PBEsol predicts that the band of the Si-H stretch of SiH2 bonded to two Si (the lower in wavenumber of 2 such; one mode per cell) at the reacting site before the step Cl* + H* → HCl(g) (with both atoms from the first of two neighbouring top atoms that aren't dimerised (SiH-Cl and SiH-H); each site atom also has an outer H) on otherwise H-terminated Si(001)-2×1 (2.4 nm² per periodic cell) (remark: not checked against measurements; rough, from few k-points) has an IIR per cell (in-plane, x + y) of 150 km/mol. PBEsol predicts that the band of the rock of SiH2 bonded to two O (mixed with the bend of OH bonded to Si; one mode per cell) at the reacting site after the step O-SiH3* + H2O → O-SiH2(OH)* + H2 (earlier: SiH3(NiPr2) binds at O-H and loses NiPr2 as HNiPr2) on α-cristobalite SiO2(101) with 4.9 single silanols per nm² (1.6 nm² cell) (remark: not checked against measurements; the product may have lower forms) has a surface-normal component of the infrared intensity per cell of 8.9 km/mol. rev-vdW-DF2 predicts that the band of the N-H stretch of weakly hydrogen-bonded NH bonded to two Si (one mode per cell) at the reacting site after the step N-H* + MoF6 → N-MoF5* + HF on β-Si₃N₄(0001) with 6.0 NH₂/nm² and 6.0 NH/nm² (1.5 nm² per periodic cell) (remark: not checked against measurements; the product may have lower forms) has a surface-normal component of the infrared intensity per cell of 14 km/mol.